First-principles data

Sr5Zn2 [C2/c], (100) surface, 9.1 Å film
functional: r2SCAN
γ$_{surf}$: 0.45 J/m²

tetragonal SrLaAs$_{2}$O$_{8}$ [I$\bar{4}$], neutral oxygen vacancy (site 2 of 2), 24-atom cell, from the pure elements
functional: MACE-MPA-0 (machine-learned potential)
defect formation energy: -0.62 eV

orthorhombic ordered Mg$_{0.5}$Cd$_{0.5}$Zr$_{3}$ [Cmmm]
functional: HSE06
remark: doubtful: it includes the strain energy of another functional's geometry
enthalpy of mixing ΔH$_{mix}$ from the I4/mmm end members MgZr$_{3}$ and CdZr$_{3}$: 2.828 meV per atom

rhombohedral calcium palladium oxide Ca$_{4}$PdO$_{6}$ [R$\bar{3}$c], substitutional potassium impurity at the calcium site (6-fold site), 1 in 16
functional: r2SCAN+D3(BJ)
substitution energy: 5.43 eV